HSE06 ΔSCF on r²SCAN geometries predicts that an In atom (neighbours O at 2.04, 2.11, 2.13, 2.16 and 2.20 Å; nearest metal In at 3.18 Å) in underdense amorphous InGaZnO4 of density 4.75 g/cm³ (pristine, quenched model 6) (remark: not checked against measurements; a learned potential made the glass) has a ΔBE(In 3d) relative to the In mean in the defect-free film of -0.05 eV.
r²SCAN ΔSCF gives an In atom (with a share of the trapped electrons; neighbours O at 2.17, 2.17, 2.18 and 2.35 Å; nearest metal Zn at 2.91 Å; 5.68 Å from the defect) at interstitial H (charge -1; as a hydroxyl; nearest metals Ga at 2.3 Å, Zn at 2.4 Å, Zn at 2.7 Å, Zn at 2.8 Å and In at 3.0 Å) in amorphous phase of In-Ga-Zn-O with 1:3:6 cation stoichiometry (remark: not checked against measurements; a learned potential made the glass; metals trap two of the electrons, and in HSE06 such forms are almost never as stable as charge +1; without the cell's charged background, about 0.2 eV higher per unit of positive charge) a ΔBE(In 3d) relative to the In mean in the defect-free film of -0.61 eV.